First-principles data

low-k organosilicate glass (SiCOH) with a 2:3 CH3:Si ratio (Si₂₇C₁₈O₄₅H₅₄ supercell), reaction Si-CH3 + H2S → Si-SH + CH4 of one molecule with one Si-CH3 bond, single site chosen for a low-energy transition state: bond length 1.83 Å, Si under attack with 3 O and 1 C neighbors, departing C with 3 H and 1 Si neighbors and angles to the bond of 111°, 111° and 111° | transition-state theory on r2SCAN+rVV10 (remark: not checked against measurements; the glass is a bond-switching model; no tunnelling or back reaction) | decadic logarithm of the kinetic prefactor in s⁻¹ with the zero-point vibrational term at 25 °C: 12.8 | log10 of the rate constant in s⁻¹ from the pre-reaction complex at 400 °C: -4.1 | log10 per-bond rate (s⁻¹, equilibrated with 1 bar of gas, 400 °C): -10.4 | decadic logarithm of the kinetic prefactor in s⁻¹ with the zero-point vibrational term at 400 °C: 12.2 | log10 of the rate constant in s⁻¹ from the pre-reaction complex at 900 °C: 2.7 | log10 per-bond rate (s⁻¹, equilibrated with 1 bar of gas, 900 °C): -3.7
zinc(II) selenide (F4̄3m, No. 216), antiphase domain boundary on (110), after in-plane rigid-body translation from the ideal configuration | HSE06 on r2SCAN geometries (remark: not checked against measurements) | planar fault energy: 1985 mJ/m²
baddeleyite-type hafnia, Os atom occupying a Hf lattice site, M_tot = 2 μ_B at q = +2, M_tot = 3 μ_B at q = +1 | DD-r2SCAN (remark: a lower electronic state was found; the carrier changes its orbital on the way; the host also self-traps holes; from an extrapolated curve; such barriers missed their lab check, and real ones can be far lower) | classical barrier for hole capture at charge state +1 (configuration-coordinate diagram): 0.00 eV
an extra In atom in amorphous InGaZnO4, charge +3, mean over cells | r2SCAN+rVV10 on r2SCAN geometries (remark: not checked against measurements; a learned potential made the glass; a lower path may be missing) | Em (10 Å, from lowest-energy site): 2.87 eV
gaseous B(SMe)3⁻, doublet, anion of: tris(methanethiolato)borane | ωB97X-D3(BJ) (remark: the ion is at best metastable) | energy of zero-point vibrations: 3.274 eV
polar orthorhombic ZrO₂ (space group Pca2_1) with 6.25% of the cations replaced by Ga and 3.12% of the anions replaced by F, cell and ions relaxed to zero stress, single Zr₃₀Ga₂O₆₂F₂ SQS cell, single-domain state, 1 along the long axis, 3 along P measured from the fluorite phase | r2SCAN+rVV10 (remark: not checked against measurements) | e33: -1.69 C m⁻² | e31: -2.09 C m⁻² | e32: -1.95 C m⁻² | e15: -0.43 C m⁻² | e24: 0.81 C m⁻²
gas-phase ion-pair formation e⁻ + ZnEt(CF3) → ZnEt⁺ + CF3⁻ + e⁻ | PBE0-D3(BJ)//ωB97X-D3(BJ) (remark: not checked against measurements) | reaction threshold energy from thermochemistry at 0 K: 8.45 eV
CCHCHC adsorbed on an aluminum-terminated γ-TiAl(110) slab | RPBE//rev-vdW-DF2 (remark: the same calculation in rev-vdW-DF2 missed its lab check) | energy of formation from CH₄(g) and H₂(g): 5.36 eV